Simulation summary

| Formula | Case | Theory | Remark | E_slab+ads − E_slab − E_ads,free [eV] |
|---|---|---|---|---|
| Si(100)-(2×1) with one F on each dimer atom and adsorbed CH4 | coverage 0.85 per nm², intact | ωB97M-V//r2SCAN+rVV10 | not checked against measurements | -0.13 |
| InMe3 adsorbed on α-quartz SiO2(0001) with 9.7 geminal silanols per nm² | coverage 0.70 per nm², intact | HSE06-D3//r2SCAN+rVV10 | the same calculation in r2SCAN+rVV10 missed its lab check | -0.73 |